Computed values

At the DFT (r2SCAN) level, WNi2Si3 in Pmc21 (-1.5% biaxial strain in the (100) plane) shows a DOS within ~0.4 eV of EF of 0.214 states/eV per atom, an energy difference ΔE with respect to the unstrained lattice of 5.411 meV per atom and a ⟨σ∥⟩ (tension positive) of -4.519 GPa.

At the DFT (PBEsol) level, Sr4PBiS in I4mm (at 2 GPa) shows a hole effective mass (harmonic mean over directions) of 0.460 m₀.